crystal; space group; system; functional; remark; result
tetragonal ordered YAs0.2Sb0.8 (100) surface; I4/mmm, #139; 8.6 Å thick film; r2SCAN+SOC; doubtful: it includes the strain energy of another functional's geometry; specific surface energy 1.13 J m-2
monoclinic N2SI2; P21/c, #14; -; HSE06+D3(BJ); -; computed direct band gap 2.741 eV
monoclinic Sn2Ge7Si3; Cm, #8; point defect Al_Si (next to 2 Ge and 2 Si), with 16.7% aluminum; DFT (r2SCAN); -; "unit-cell edge length a 15.29 Å; b-axis lattice constant 4.028 Å; c-axis length 9.760 Å; avg. dopant–NN distance (4 neighbors) 2.500 Å; relative change in mean atomic volume 0.614 %"
rhombohedral AcIrH6; R-3m, #166; point defect Ce_Ac, 1-in-4 replacement; DFT (PBEsol); -; "computed largest spacing between adjacent energy levels near the Fermi level 1.949 eV; computed E_gap (HOMO-LUMO) 0.152 eV"
monoclinic CaAlGeO4F; C2/c, #15; -; SevenNet-l3i5 (machine-learned potential); -; mean atomic volume 11.8 Å^3/atom
orthorhombic LaAuZn2 (001) surface; Cmcm, #63; 6.8 Å thick film; hybrid DFT (HSE06); doubtful: it includes the strain energy of another functional's geometry; specific surface energy 1.01 J m-2
orthorhombic ordered Mg0.75Hg0.25Se; Pmn21, #31; -; hybrid DFT (HSE06); -; "unit-cell edge length a 8.507 Å; b-axis lattice constant 7.368 Å; c-axis length 6.919 Å"
rhombohedral Sc4Co2Cu (10-11) surface; R-3m, #166; 11.2 Å thick film; SG4; -; E_vac − EF 2.98 eV
cubic Ti3Sb (111) surface; Pm-3m, #221; 4.7 Å thick film; hybrid DFT (HSE06); -; E_vac − EF 4.11 eV
Pb2Cd2Sn4TeS7; Cm; -; DFT (PBEsol); -; "ρ 6.165 g/cm3; ⟨dNN⟩ 2.721 Å; unit-cell edge length a 14.45 Å; b-axis lattice constant 8.138 Å; c-axis length 8.110 Å; β (conventional cell) 124.1 deg"
triclinic RuPtNi2Si8; P-1, #2; neutral point defect V_Ni, cell size N_atoms = 36; HSE12s; -; density of states within about 0.4 eV of the Fermi energy 0.214 states/eV per atom
monoclinic ZrSi2; C2/c, #15; point defect Zn_Si (next to 2 Si and 6 Zr), 1-in-20 replacement; DFT (r2SCAN); -; "unit-cell edge length a 3.693 Å; b-axis lattice constant 14.82 Å; c-axis length 3.681 Å; avg. dopant–NN distance (8 neighbors) 2.737 Å; relative change in mean atomic volume 0.196 %"
tetragonal TaW4Ir5 (110) surface; P4/mmm, #123; 5.9 Å thick film; hybrid DFT (HSE06); -; computed band gap Eg 0.00 eV
trigonal ordered Hf1.5Zr0.5BiP (11-20) surface; P3m1, #156; 3.8 Å thick film; hybrid DFT (HSE06); doubtful: it includes the strain energy of another functional's geometry; specific surface energy 1.07 J m-2
monoclinic YNi11Si; C2/m, #12; -; HSEsol; -; "density of states within about 0.4 eV of the Fermi energy 0.285 states/eV per atom; spin polarisation of the electronic states near the Fermi level -5.57 %; maximum local spin moment 1.005 μ_B"
monoclinic TaPtS2Se2; Cm, #8; 2D form, thickness of 4 layers; DFT (r2SCAN); -; density of states within about 0.2 eV of the Fermi energy 0.576 states/eV per atom